Calculations on interstitial N in theta-Al2O3 (C2/m) (in the lowest form on its migration path) with HSE06 (remark: a rival form or path lies close; not checked against measurements) yield a lowest principal value of the elastic dipole tensor for q = -3, E_F = E_VBM (positive = expansive) of 9.8 eV, an intermediate principal value of the elastic dipole tensor (positive = expansive) for charge state -3, Fermi level at the VBM of 26.3 eV and a highest principal component of the elastic dipole tensor, P_max (charge state -3, Fermi level at the valence band maximum, positive for expansion of the host) of 28.2 eV.
Calculations on a defect pair of substitutional Be on the In site and a missing P atom in ZB InP (in its lowest form at each charge) with r2SCAN yield a lowest principal value of the force dipole tensor at defect charge q = 0 (positive when it dilates the crystal) of -19.1 eV, a middle principal value of the elastic dipole tensor P_ij at q = 0 (positive = expands the crystal) of -13.0 eV and a largest principal value of the elastic dipole tensor in charge state 0 (positive for lattice expansion) of -5.7 eV.
With r2SCAN, we obtain for a defect pair of substitutional F on the O site and substitutional Mg on the Al site in rhombohedral perovskite AlLaO3 (in its lowest form at each charge) (remark: rough, as the host's stress is far from linear; not checked against measurements) a lowest principal value of the force dipole tensor at defect charge q = 0 (positive when it dilates the crystal) of 7.1 eV, a middle principal value of the elastic dipole tensor P_ij at q = 0 (positive = expands the crystal) of 8.5 eV and a largest principal value of the elastic dipole tensor in charge state 0 (positive for lattice expansion) of 9.3 eV.
Calculations on Mn on Ga's site next to Sn on Ga's site in wurtzite GaN (P63mc) (in its lowest form at each charge) with r2SCAN (remark: not checked against measurements) yield a lowest principal value of the force dipole tensor at defect charge q = 0 (positive when it dilates the crystal) of 12.2 eV, a middle principal value of the elastic dipole tensor P_ij at q = 0 (positive = expands the crystal) of 12.7 eV and a largest principal value of the elastic dipole tensor in charge state 0 (positive for lattice expansion) of 13.2 eV.
Calculations on a defect pair of substitutional F on the O site and a missing O atom in α-BeO (in its lowest form at each charge) with r2SCAN (remark: not checked against measurements) yield a lowest principal value of the elastic dipole tensor for q = +1, E_F = E_VBM (positive = expansive) of -3.0 eV, an intermediate principal value of the elastic dipole tensor (positive = expansive) for charge state +1, Fermi level at the VBM of -1.8 eV and a highest principal component of the elastic dipole tensor, P_max (charge state +1, Fermi level at the valence band maximum, positive for expansion of the host) of 5.7 eV.
With HSE06, we obtain for a defect pair of substitutional Al on the Si site and substitutional N on the O site in tetragonal HfSiO4 (I41/amd) (in its lowest form at each charge) (remark: the supercell may bias an open shell's anisotropy; not checked against measurements) a lowest principal value of the elastic dipole tensor for q = +3, E_F = E_VBM (positive = expansive) of 1.8 eV, an intermediate principal value of the elastic dipole tensor (positive = expansive) for charge state +3, Fermi level at the VBM of 11.0 eV and a highest principal component of the elastic dipole tensor, P_max (charge state +3, Fermi level at the valence band maximum, positive for expansion of the host) of 21.6 eV.
Calculations on a defect pair of substitutional Na on the Zn site and substitutional Na on the Zn site in zinc-blende ZnS (F-43m) (in its lowest form at each charge) with HSE06 (remark: the pair may not be bound; not checked against measurements) yield a lowest principal value of the elastic dipole tensor for q = -2, E_F = E_VBM (positive = expansive) of 10.1 eV, an intermediate principal value of the elastic dipole tensor (positive = expansive) for charge state -2, Fermi level at the VBM of 12.3 eV and a highest principal component of the elastic dipole tensor, P_max (charge state -2, Fermi level at the valence band maximum, positive for expansion of the host) of 12.4 eV.
With HSE06, we obtain for a defect pair of a substitutional Bi atom and a substitutional Bi atom in diamond-cubic Ge (Fd-3m) (in its lowest form at each charge) (remark: the pair may not be bound) a lowest principal value of the elastic dipole tensor for q = +2, E_F = E_VBM (positive = expansive) of 14.5 eV, an intermediate principal value of the elastic dipole tensor (positive = expansive) for charge state +2, Fermi level at the VBM of 16.3 eV and a highest principal component of the elastic dipole tensor, P_max (charge state +2, Fermi level at the valence band maximum, positive for expansion of the host) of 16.3 eV.
Calculations on a defect pair of a missing Se atom and H in an interstitial position in zinc-blende ZnSe (F-43m) (in its lowest form at each charge) with HSE06 (remark: not checked against measurements) yield a lowest principal value of the elastic dipole tensor for q = +1, E_F = E_VBM (positive = expansive) of -4.0 eV, an intermediate principal value of the elastic dipole tensor (positive = expansive) for charge state +1, Fermi level at the VBM of 2.6 eV and a highest principal component of the elastic dipole tensor, P_max (charge state +1, Fermi level at the valence band maximum, positive for expansion of the host) of 3.4 eV.
Calculations on Br in an interstitial position in wurtzite ZnO (P63mc) (in the lowest form on its migration path) with PBEsol (remark: a rival form or path lies close; not checked against measurements) yield a lowest principal value of the elastic dipole tensor for q = -1, E_F = E_VBM (positive = expansive) of 19.9 eV, an intermediate principal value of the elastic dipole tensor (positive = expansive) for charge state -1, Fermi level at the VBM of 20.2 eV and a highest principal component of the elastic dipole tensor, P_max (charge state -1, Fermi level at the valence band maximum, positive for expansion of the host) of 23.1 eV.
With DD-r2SCAN, we obtain for a defect pair of substitutional C on the O site and substitutional W on the In site in bixbyite In2O3 (Ia-3) (in its lowest form at each charge) (remark: not checked against measurements) a lowest principal value of the elastic dipole tensor for q = +1, E_F = E_VBM (positive = expansive) of -2.5 eV, an intermediate principal value of the elastic dipole tensor (positive = expansive) for charge state +1, Fermi level at the VBM of -1.7 eV and a highest principal component of the elastic dipole tensor, P_max (charge state +1, Fermi level at the valence band maximum, positive for expansion of the host) of 0.6 eV.
With r2SCAN, we obtain for Ca on Zr's site next to N on O's site in monoclinic ZrO2 (P21/c) (in its lowest form at each charge) (remark: the supercell may bias an open shell's anisotropy; not checked against measurements) a lowest principal value of the elastic dipole tensor for q = +2, E_F = E_VBM (positive = expansive) of 7.4 eV, an intermediate principal value of the elastic dipole tensor (positive = expansive) for charge state +2, Fermi level at the VBM of 16.1 eV and a highest principal component of the elastic dipole tensor, P_max (charge state +2, Fermi level at the valence band maximum, positive for expansion of the host) of 21.0 eV.
With HSE06, we obtain for a defect pair of Si on the C site and O in an interstitial position in 4H-SiC (in its lowest form at each charge) (remark: not checked against measurements) a lowest principal value of the force dipole tensor at defect charge q = 0 (positive when it dilates the crystal) of 26.3 eV, a middle principal value of the elastic dipole tensor P_ij at q = 0 (positive = expands the crystal) of 28.0 eV and a largest principal value of the elastic dipole tensor in charge state 0 (positive for lattice expansion) of 43.5 eV.
Calculations on a defect pair of substitutional C on the N site and a missing O atom in sinoite (Si2N2O) (in its lowest form at each charge) with r2SCAN (remark: not checked against measurements) yield a lowest principal value of the elastic dipole tensor for q = -1, E_F = E_VBM (positive = expansive) of -11.7 eV, an intermediate principal value of the elastic dipole tensor (positive = expansive) for charge state -1, Fermi level at the VBM of 2.1 eV and a highest principal component of the elastic dipole tensor, P_max (charge state -1, Fermi level at the valence band maximum, positive for expansion of the host) of 5.9 eV.
Calculations on a defect pair of substitutional Zn on the Cu site and substitutional Zn on the Cu site in cuprite (Cu2O) (in its lowest form at each charge) with HSEsol (remark: the pair may not be bound; not checked against measurements) yield a lowest principal value of the elastic dipole tensor for q = +2, E_F = E_VBM (positive = expansive) of 2.8 eV, an intermediate principal value of the elastic dipole tensor (positive = expansive) for charge state +2, Fermi level at the VBM of 2.8 eV and a highest principal component of the elastic dipole tensor, P_max (charge state +2, Fermi level at the valence band maximum, positive for expansion of the host) of 3.8 eV.
Calculations on a defect pair of substitutional Cu on the Ga site and Ga on the As site in zinc-blende GaAs (F-43m) (in its lowest form at each charge) with DD-r2SCAN yield a lowest principal value of the elastic dipole tensor for q = -1, E_F = E_VBM (positive = expansive) of -8.6 eV, an intermediate principal value of the elastic dipole tensor (positive = expansive) for charge state -1, Fermi level at the VBM of 0.3 eV and a highest principal component of the elastic dipole tensor, P_max (charge state -1, Fermi level at the valence band maximum, positive for expansion of the host) of 5.7 eV.
Calculations on Fe in an interstitial position in rock-salt MgO (in the lowest form on its migration path) with HSE06 (remark: a rival form or path lies close; the supercell may bias an open shell's anisotropy; not checked against measurements) yield a lowest principal value of the elastic dipole tensor for q = +2, E_F = E_VBM (positive = expansive) of 13.4 eV, an intermediate principal value of the elastic dipole tensor (positive = expansive) for charge state +2, Fermi level at the VBM of 31.3 eV and a highest principal component of the elastic dipole tensor, P_max (charge state +2, Fermi level at the valence band maximum, positive for expansion of the host) of 34.3 eV.
With HSE06, we obtain for Be on B's site next to Be on B's site in BN (F-43m) (in its lowest form at each charge) (remark: not checked against measurements) a lowest principal value of the elastic dipole tensor for q = -1, E_F = E_VBM (positive = expansive) of 5.6 eV, an intermediate principal value of the elastic dipole tensor (positive = expansive) for charge state -1, Fermi level at the VBM of 16.8 eV and a highest principal component of the elastic dipole tensor, P_max (charge state -1, Fermi level at the valence band maximum, positive for expansion of the host) of 18.8 eV.
With r2SCAN, we obtain for Ru in an interstitial position in anatase (TiO2) (in the lowest form on its migration path) (remark: a rival form or path lies close; the supercell may bias an open shell's anisotropy; not checked against measurements) a lowest principal value of the elastic dipole tensor for q = +4, E_F = E_VBM (positive = expansive) of 16.4 eV, an intermediate principal value of the elastic dipole tensor (positive = expansive) for charge state +4, Fermi level at the VBM of 24.4 eV and a highest principal component of the elastic dipole tensor, P_max (charge state +4, Fermi level at the valence band maximum, positive for expansion of the host) of 29.7 eV.
With HSE06, we obtain for Al on Si's site next to Al on Si's site in alpha-quartz SiO2 (P3221) (in its lowest form at each charge) (remark: the supercell may bias an open shell's anisotropy; not checked against measurements) a lowest principal value of the elastic dipole tensor for q = -1, E_F = E_VBM (positive = expansive) of 0.9 eV, an intermediate principal value of the elastic dipole tensor (positive = expansive) for charge state -1, Fermi level at the VBM of 4.2 eV and a highest principal component of the elastic dipole tensor, P_max (charge state -1, Fermi level at the valence band maximum, positive for expansion of the host) of 7.0 eV.
With HSE06, we obtain for Hf on Y's site next to interstitial O in cubic Y2O3 (Ia-3) (in its lowest form at each charge) (remark: the supercell may bias an open shell's anisotropy; unreliable, as a carrier is only weakly bound; not checked against measurements) a lowest principal value of the elastic dipole tensor for q = -2, E_F = E_VBM (positive = expansive) of 1.2 eV, an intermediate principal value of the elastic dipole tensor (positive = expansive) for charge state -2, Fermi level at the VBM of 4.8 eV and a highest principal component of the elastic dipole tensor, P_max (charge state -2, Fermi level at the valence band maximum, positive for expansion of the host) of 5.4 eV.
With DD-r2SCAN, we obtain for Au on Si's site next to interstitial Li in diamond cubic Si (Fd-3m) (in its lowest form at each charge) (remark: the spin is unsure) a lowest principal value of the elastic dipole tensor for q = +1, E_F = E_VBM (positive = expansive) of 5.7 eV, an intermediate principal value of the elastic dipole tensor (positive = expansive) for charge state +1, Fermi level at the VBM of 5.7 eV and a highest principal component of the elastic dipole tensor, P_max (charge state +1, Fermi level at the valence band maximum, positive for expansion of the host) of 6.3 eV.
Calculations on a defect pair of substitutional Ga on the Al site and substitutional Si on the Al site in wurtzite AlN (in its lowest form at each charge) with r2SCAN (remark: not checked against measurements) yield a lowest principal value of the elastic dipole tensor for q = -1, E_F = E_VBM (positive = expansive) of 2.9 eV, an intermediate principal value of the elastic dipole tensor (positive = expansive) for charge state -1, Fermi level at the VBM of 7.9 eV and a highest principal component of the elastic dipole tensor, P_max (charge state -1, Fermi level at the valence band maximum, positive for expansion of the host) of 13.5 eV.
Calculations on a defect pair of substitutional W on the Hf site and a missing O atom in ordered Hf0.5Zr0.5O2 (Pc) (an ordered alloy, in its lowest form at each charge) with HSE06 (remark: the supercell may bias an open shell's anisotropy; not checked against measurements) yield a lowest principal value of the elastic dipole tensor for q = +3, E_F = E_VBM (positive = expansive) of -10.4 eV, an intermediate principal value of the elastic dipole tensor (positive = expansive) for charge state +3, Fermi level at the VBM of -2.2 eV and a highest principal component of the elastic dipole tensor, P_max (charge state +3, Fermi level at the valence band maximum, positive for expansion of the host) of 5.7 eV.